First-principles data

otherwise H-covered Si(001)-(2×1) with SB steps (nonrebonded), reaction SiCl3* + H* → SiCl2* + HCl(g) (elimination from an adsorbed fragment; the group's Cl leaves with the other site's H) at two neighbouring atoms of a step's edge (Si-SiCl3 and Si-H), lateral cell area of 4.73 nm²
functional: r²SCAN+rVV10
remark: the path's product lies well above the lowest
zero-point energy correction to the reaction energy to the separated products: -0.09 eV

Pca2₁ ZrO2 with 6.25% Sn on the cation sites, (001) thin film, in-plane biaxial strain 0%, one Zr30Sn2O64 quasirandom supercell, homogeneous ferroelectric switching along the Pbcm path in which O²⁻ penetrates the cation planes
functional: r²SCAN+rVV10
mean anion travel with respect to the cation sublattice: 0.714 angstrom
average dynamical charge per anion along the switching path: -2.03 e

clean Cu(110), band of the Mo-O stretch of O bonded to Cu and Mo (one mode per cell) at the reacting site after the step MoO2Cl2 → MoO2Cl* + Cl*, A_cell = 1.1 nm²
functional: r²SCAN+rVV10
remark: not checked against measurements; the product may have lower forms
out-of-plane IR intensity per cell: 12 km/mol

monoclinic HfO2 (space group P21/c), interstitial Fe, charge +3, 3 unpaired electrons
functional: PBEsol (partly with r²SCAN force constants) + T-matrix
remark: not checked against measurements; the defect's scattering is probably a little low; a charged defect's resonance can depend on the cell's size; leaves out scattering by the defect's spin or reorientation; the host's anharmonic force constants fit less well than usual
f_res,min from the phonon scattering phase shifts, sharp or broad resonance: 2.9 THz

AlN(0001), with OH on three in four of the top Al atoms and H2O on the rest, after adsorbing 8.0 HCl per nm², 1.00 nm² cell
functional: r²SCAN+rVV10
remark: a rebuilt layer, which a real surface needn't reach; the polar slab has an unscreened field; the starting surface has a lower form
mean Bader charge of lifted surface Al bonded to 1 Cl from the added atoms, before modification: 2.52 e
final mean Bader charge on lifted surface Al with 1 bonds to added Cl: 2.57 e

MgO (space group Fm-3m), B on Mg's site next to a vacancy of O, charge +2, spin 1/2, about Cs symmetry, nucleus: Mg with 5 O at 2.03 to 2.10 Å, with the most spin
functional: PBEsol on HSE06 geometries
remark: the isotropic part lacks core polarization
isotropic part of the ²⁵Mg hyperfine tensor: -19.3 MHz
²⁵Mg axial hyperfine parameter b (A∥ = a + 2b): -1.73 MHz

gaseous AlH2(NH2), name: amidodihydridoaluminium
functional: binary-encounter-Bethe (BEB) theory on Hartree-Fock orbitals with an ωB97M-V threshold
remark: this method missed its lab check
peak electron-impact TICS: 6.47 Å²

a-Si3N4 (4.3 F nm⁻², 4.3 NH nm⁻²), etch step (*N)3SiF + H(g) → (*N)2SiF• + *NH (H• breaking the Si-N back bond, from the N side), one Si whose initial neighbour distances are F 1.58, N 1.73, N 1.77, N 1.80 Å, with the 1.73 Å bond the one that breaks, in a 1.16 nm² cell
functional: r²SCAN+rVV10
remark: not checked against measurements; its edge-sharing tetrahedra may be unusually reactive; one patch of a glass that a learned potential made; one site of one small amorphous model; other bonds change too; the surface is metastable, as it has a lower form
product energy minus the sum of the isolated reactant energies: 1.10 eV

rutile TiO2, mercury-on-titanium substitution, N↑ − N↓ equivalent to 0 μB at q = 0 and 1 μB at q = -1, higher-lying local minimum at q = -1
functional: DD-r²SCAN
remark: one charge is never the lowest (negative U); depends on the cell's size; such values missed their lab check
energy released on relaxing charge state 0 from the equilibrium geometry of charge state -1 to its own: 0.84 eV
mean number of phonons emitted (Huang–Rhys factor) on relaxing in charge state 0 from the charge -1 geometry: 15
ħω_eff, charge state q = 0, along the 0/-1 configuration coordinate: 48 meV
ħω_eff, charge state q = -1, along the 0/-1 configuration coordinate: 40 meV

a-In-Zn-O (cation ratio In:Zn = 1:2), Zn atom (bonded to 5 O; to 4 O without the defect; 2.31 Å from the defect) at an O vacancy (charge +2; the missing O was bonded to 1 In and 3 Zn; nearest metals Zn at 1.9 Å, Zn at 2.3 Å, In at 2.3 Å, Zn at 2.6 Å and Zn at 2.9 Å)
functional: LAK on r²SCAN geometries
remark: such values missed their lab check; a learned potential made the glass
⁶⁷Zn quadrupole coupling constant (C_Q): -25.9 MHz

α-cristobalite SiO2(101) with 4.9 single silanols per nm², band of the antisymmetric Si-O stretch of O bonded to two Si (one mode per cell) at the reacting site before the step O-SiMe3* + AlCl3 → O-AlCl2* + SiMe3Cl (earlier: SiMe3(NMe2) binds at O-H and loses NMe2 as HNMe2), 1.6 nm² cell
functional: r²SCAN+rVV10
remark: such values missed their lab check in r2SCAN+rVV10
harm. freq.: 1086 cm^-1
harmonic wavenumber after deuteration (H → D): 1086 cm^-1

clean GaAs(110), reaction Sb(CH3)3(g) → Sb(CH3)2* + CH3* (dissociative adsorption; Sb(CH3)2 goes to the As atom and CH3 to the Ga atom) at two top atoms that face each other across a trough (bare Ga and bare As), 1.35 nm² cell
functional: rev-vdW-DF2//r²SCAN+rVV10
remark: not checked against measurements
reactant adsorption energy (negative if bound): -0.91 eV
reaction energy with the separated reactants as the zero of energy, to the product: -0.56 eV